{"compound": "LaPSeS3", "space_group": "P2_1/c, #14", "method": "DD-r2SCANH with spin-orbit coupling", "offset of the lowest direct gap above the band gap computed with DD-r²SCANH [eV]": 0.00}